Calculated properties

Formula & Theory & Remark & Reaction energy relative to isolated adsorbed species, without coadsorbate interactions [eV] \\
\hline
reaction CH3C(CH2)CC(CH2)CH3* + O* → CH3C(CH)CC(CH2)CH3* + OH* on the Ru(10-11) surface & optB88-vdW//rev-vdW-DF2 & not checked against measurements & 0.19 \\